Computed values

r2SCAN with HSE06 band edges predicts that the point defect N_O in cubic Sr6TiO8 (#225) (site 24e at 0.2 0 0) (remark: further charges may be stable) has an emission width at 300 K (electron capture at charge 0) of 0.70 eV.

r2SCAN+rVV10 with HSE06 band edges predicts that interstitial Ge in alpha-GeTe (R3m) has an emission width at 300 K (electron capture at charge +2) of 0.22 eV.

r2SCAN+rVV10 with HSE06 band edges gives O vacancy in Te2SO7 (Pmn21) (site 2a at 0 0.06 0.09) (remark: further charges may be stable; The perfect crystal gains by a distortion that a defect or a carrier set off in another calculation, so it is probably unstable at 0 K, and these numbers are for the undistorted form) an emission width at 300 K (electron capture at charge +2) of 0.75 eV.

r2SCAN with HSE06 band edges gives the point defect Li_Ca in post-titanite CaGe2O5 (remark: further charges may be stable) an emission width at 300 K (electron capture at charge 0) of 0.71 eV.

r2SCAN with HSE06 band edges predicts that the point defect Sb_Ge in trigonal potassium germanium fluoride (#164) has an emission width at 300 K (hole capture at charge 0) of 0.90 eV.

r2SCAN with HSE06 band edges gives interstitial O in LiNbO3-type ZnTiO3 (R3c) an emission width at 300 K (electron capture at charge -1) of 0.76 eV.